First-principles data

transition-state theory with Eckart tunneling on PW6B95-D3(BJ)//ωB97X-D3(BJ) gives the gas-phase abstraction WH2Cp2 + H → WHCp2 + H2 (remark: not checked against measurements; in ωB97M-V at 300 °C it's limited by collisions, so only an upper bound; overstated, as the saddle lies below the reactants; strong spin-orbit coupling is left out) a log10 of the rate constant in cm³ molecule⁻¹ s⁻¹ (100 °C, high-pressure limit) of -8.7, a log10 of the rate constant in cm³ molecule⁻¹ s⁻¹ (200 °C, high-pressure limit) of -8.6, a log10 of the rate constant in cm³ molecule⁻¹ s⁻¹ (300 °C, high-pressure limit) of -8.6 and a log10 of the rate constant in cm³ molecule⁻¹ s⁻¹ (400 °C, high-pressure limit) of -8.5.

RPBE//r2SCAN+rVV10 predicts that the etch step (*Ge)2(*GeH)SiH + HCl(g) → (*Ge)(*GeH)SiHCl + *GeH (HCl breaking the Si-Ge back bond; Ge in place of three of the site's Si neighbours) on Si(100) 2×1 with both atoms of every dimer bearing one H (simulation cell with a 1.18 nm² cross-section parallel to the surface) (remark: r2SCAN+rVV10 missed its lab check on barriers; a lower path may exist; other bonds change too) has an activation barrier (from the adsorbed state) of 1.53 eV, a transition-state energy (relative to the separated reactants) of 1.68 eV and an overall barrier (largest rise from any state to a later one) of 1.68 eV.